Computed values

| Crystal | Space group | Case | Theory | Remark | Formation energy from the elements [eV/atom] |
|---|---|---|---|---|---|
| rhombohedral Al7Sb5As2 | R3m | - | DFT (PBEsol) | - | -0.17 |
| orthorhombic ZrLaNO2 | I2_12_12_1 | - | DFT (r2SCAN) | - | -3.12 |
| monoclinic B2ClBr5 | Pm | - | PET-OMat-S+D3(BJ) (machine-learned potential) | - | -0.84 |
| orthorhombic VTaO4 | Pmc2_1 | - | DFT (r2SCAN) | - | -2.83 |
| tetragonal LiPd8 | I4/mmm | - | MACE-MPA-0 (machine-learned potential) | - | -0.11 |
| tetragonal W4VSi3 | I4/mcm | - | OFR2 | doubtful: it includes the strain energy of another functional's geometry | -0.28 |
| Sr2SnBi2 | Immm | - | RPA@r2SCAN | - | -0.72 |
| Ta2WCo9 | R3m | - | MACE-MPA-0 (machine-learned potential) | - | -0.18 |
| tetragonal W3GeSi5 | I4mm | - | DFT (PBEsol) | - | -0.37 |
| MgZr2Pt4Zn | R3m | R3m order with 25% unlike pairs | SevenNet-0 (machine-learned potential) | - | -0.84 |
| tetragonal Ir4Ta4SrBa3 | I4mm | - | PET-MAD-S 1.6 (machine-learned potential) | - | -0.42 |
| rhombohedral NiTi2ScO6 | R3 | - | DFT (PBEsol) | - | -2.75 |
| tetragonal RuCr8 | I4/mmm | - | OFR2 | doubtful: it includes the strain energy of another functional's geometry | 0.08 |
| rhombohedral CoAlF6 | R-3 | - | DFT (PBEsol) | - | -2.61 |
| trigonal Zn8NbMn3 | P3m1 | - | PET-OMat-S (machine-learned potential) | - | 0.03 |
| rhombohedral Ag2S3 | R-3m | - | DFT (LDA) | - | -0.02 |
| triclinic ZnCd2PbSe4 | P1 | - | hybrid DFT (HSE06) | - | -0.64 |
| Cd3SnPb2As3Sb3 | Cm | - | PET-MAD-S 1.6 (machine-learned potential) | - | -0.06 |
| CrNi6Si | P4/mmm | - | MACE-MPA-0 (machine-learned potential) | - | -0.21 |
| CoPtAs | F-43m | - | rSCAN | doubtful: it includes the strain energy of another functional's geometry | -0.05 |
| tetragonal GaInK2Te4 | I-4 | I-4 configuration, 33% heteroatomic pairs | MS-PBEl | doubtful: it includes the strain energy of another functional's geometry | -0.71 |
| orthorhombic Ir4SiGe | Pmn2_1 | - | DFT (PBEsol) | - | -0.31 |
| rhombohedral Cd3Pb2S3Se2 | R3m | - | DFT (r2SCAN) | - | -0.63 |
| cubic NiV7 | Im-3m | - | PET-OMat-S (machine-learned potential) | - | -0.05 |